Simulation summary

At the r2SCAN+rVV10 level, HgP2 (P-3m1) shows a net magnetization of 0.0 μB per atom.
According to r2SCAN, the (100) ordered Ta₀.₅Nb₀.₅Mn₂Sn surface (P4/mmm) has a surface energy σ of 1.4 J m⁻².
According to r2SCAN, Al₂Ge₂O₇ (P2/m) has an E_compound − E_competing phases of 17 meV per atom.
According to G0W0 from r2SCAN, before the exciton, ScGaAl2O6 (Pna21) has a computed QP gap E_g (G₀W₀, no e–h interaction) of 6.65 eV.